DFT results

When the reaction Ru(hfac)2(CO)2* → Ru(hfac)2(CO)* + CO* on Ru(0001) precovered with 5.0 O per nm² (1.59 nm² cell, hfac: hexafluoroacetylacetonate) is calculated with harmonic transition-state theory on RPBE//rev-vdW-DF2 (remark: may be too fast, as any rise to the separated fragments isn't counted; the reactant is unbound in this method, so this means little), the base-10 logarithm of the forward reaction rate constant in s⁻¹ at 200 °C is 11.0, the base-10 logarithm of the forward reaction rate constant in s⁻¹ at 300 °C is 11.3 and the base-10 logarithm of the forward reaction rate constant in s⁻¹ at 400 °C is 11.6. When MeCp adsorbed on Ir(100) is calculated with rev-vdW-DF2 (remark: this method missed its lab check), the formation energy ΔE_f with respect to gaseous CH₄ and H₂ is 3.30 eV. When F-decorated O vacancy near the interface of amorphous HfO₂ on amorphous In₃GaZn₂O₈ (a-HfO₂ side of interface 1, d = 0.8 Å) is calculated with DFT-HSE06 (remark: one site in one model; the defect moves or rebonds away from this site; a lower structure may be missing; not checked against measurements), the binding energy relative to interstitial F 5.7 Å into amorphous HfO₂, bound positive, Fermi level at the amorphous In₃GaZn₂O₈ valence band edge is 0.30 eV. We ran r²SCAN on r²SCAN+rVV10 geometries on a (101̄0)-cut slab of B4 (wurtzite, P63mc) ZnO with 6 cationic layers and vacuum on both sides (2×1, bare film, 2 substitutional N on O sites and 1 O vacancy in each 34 Å² cell, dopants in the surface-most cation layer) (remark: the same calculation in r2SCAN+rVV10 missed its lab check; unsure, as the film's gap is nearly or fully closed in r2SCAN+rVV10 with the dopants in the middle) and found that its segregation energy relative to the middle of the film (negative if favorable) is -0.789 eV per N. When the recoil ejection of GeF from the surface of bare p(2×2) buckled-dimer (100) surface of germanium modified by adding 3.1 fluorine atoms per square nanometer (GeF with 3 Ge-Ge bonds to the surface given 5.666 eV of translational energy straight out along the normal, its Ge starting 1.67 Å under the highest atom, single run in a 1.28 nm² cell at 0 K) is calculated with r²SCAN molecular dynamics, the sphere-integrated magnetic moment on the GeF fragment after 15.83 fs is 0.00 μ_B, the sphere-integrated magnetic moment on the GeF fragment after 33.5 fs is 0.00 μ_B, the sphere-integrated magnetic moment on the GeF fragment after 53.11 fs is 0.17 μ_B, the sphere-integrated magnetic moment on the GeF fragment after 76 fs is 0.18 μ_B, the sphere-integrated magnetic moment on the GeF fragment after 105.42 fs is 0.18 μ_B and the sphere-integrated magnetic moment on the GeF fragment after 134.84 fs is 0.19 μ_B. When Nb1 P1 (space group No. 109) (structure type NbAs, tensile axis ∥ [001], other σ_ij = 0) is calculated with DFT-r2SCAN, the energy relative to the unstrained structure at 30% tensile strain is 624.6 meV per atom, the energy relative to the unstrained structure at 32.5% tensile strain is 705.3 meV per atom, the energy relative to the unstrained structure at 35% tensile strain is 785.6 meV per atom and the energy relative to the unstrained structure at 37.5% tensile strain is 864.4 meV per atom. We ran DFT-r2SCAN on ruthenium diffusion via vacancies in C1 Hf1 (space group No. 225) (substitutional on the Hf site, paired with V_Hf) (remark: not checked against measurements; a lower path may be missing; activation energies built on it missed their lab check) and found that its 3D migration barrier is 4.55 eV and its highest saddle-point energy for solute jumps, relative to the most stable solute–vacancy pair is 3.71 eV. We ran DFT-r2SCAN on an O atom (bonded to 1 In, 1 Ga and 2 Zn at 1.91 to 2.24 Å) in amorphous oxide with a metal composition of In:Ga:Zn = 2:1:2 (no defects, quench #7) (remark: such values missed their lab check; a learned potential made the glass) and found that its C_Q(¹⁷O) is 2.22 MHz and its quadrupole asymmetry parameter η is 0.82.